C1 Se1 W1, free-standing 2D crystal, +3% biaxial strain in its plane | PBE (remark: doubtful: the gap is so narrow that the bands may be crossed or inverted) | calculated minimum vertical band gap: 0.311 eV
Bi1 F5 in I4/m | HSE06@PBE | calculated minimum vertical band gap: 4.181 eV
Ge1 In1 O7 Si1 Y1 in P1 | B3LYP | calculated minimum vertical band gap: 5.110 eV
ordered Sn0.5Ge0.5Se in Cmc2_1, +0.8% biaxial strain in the (100) plane | LDA | calculated minimum vertical band gap: 0.356 eV
cubic perovskite CsHgF3 in Pm-3m, +2% biaxial strain in the (001) plane, other dimensions held | r2SCAN+SOC | calculated minimum vertical band gap: 2.791 eV
Al2 Ga1 O6 Sc1 in Cm, on the lattice of GdGaAl2O6 | HSE06+D3(BJ) | calculated minimum vertical band gap: 4.845 eV
Ba2SrTi3O9 in P4/mmm | PBE | calculated minimum vertical band gap: 2.008 eV
ordered Sn0.5Si0.5C in P6_3mc | HSE06@PBE | calculated minimum vertical band gap: 3.062 eV